Computed values

r2SCAN+U gives V<sub>4</sub>OF<sub>11</sub> (P1, #1) a valence band edge splitting ΔE<sub>v</sub> between spin channels of 3.16 eV and a spin splitting between the conduction band edges of 1.16 eV. r2SCAN gives GdY<sub>3</sub>(PO<sub>4</sub>)<sub>4</sub> (Cm, #8) a valence band edge splitting ΔE<sub>v</sub> between spin channels of 0.00 eV and a spin splitting between the conduction band edges of 1.30 eV. r2SCAN predicts that Eu(SO4)(OH) (P21/c) has a valence band edge splitting ΔE<sub>v</sub> between spin channels of 0.14 eV and a spin splitting between the conduction band edges of 3.89 eV. r2SCAN+U predicts that BaCoCr<sub>2</sub>O<sub>8</sub> (C2/m, #12) has a valence band edge splitting ΔE<sub>v</sub> between spin channels of 0.65 eV and a spin splitting between the conduction band edges of 0.33 eV. r2SCAN predicts that Na2RuTeO6 (R3) has a valence band edge splitting ΔE<sub>v</sub> between spin channels of 0.67 eV and a spin splitting between the conduction band edges of 1.43 eV. r2SCAN predicts that Fr<sub>2</sub>CuF<sub>6</sub> (I4/mmm, #139) has a valence band edge splitting ΔE<sub>v</sub> between spin channels of 0.65 eV and a spin splitting between the conduction band edges of 0.53 eV. r2SCAN+U predicts that K<sub>8</sub>Co<sub>3</sub>O<sub>8</sub> (C2/m, #12) has a valence band edge splitting ΔE<sub>v</sub> between spin channels of 0.65 eV and a spin splitting between the conduction band edges of 0.55 eV. r2SCAN+U predicts that Ca3Cr3(PO4)4 (P-1) has a valence band edge splitting ΔE<sub>v</sub> between spin channels of 0.32 eV and a spin splitting between the conduction band edges of 0.03 eV.